formula  space group  case  method  result  measured
monoclinic NbSe3  P2_1/m, no. 11  no spin  r2SCAN+rVV10  density 6.26 g/cm³; cohesive energy 4.52 eV/atom; states at Fermi level 0.178 per eV per atom  NbSe3 (monoclinic, Pm): density = 6.406 g/cm³
rutile-type ZrO2  P42/mnm  no spin  DFT-r2SCAN  density 5.30 g/cm³; cohesive energy 7.47 eV/atom  ZrO2 (phase not stated): density = 6.1 g/cm³ (ceramic, approximate value), cohesive energy = 7.573 eV per atom (heats of formation)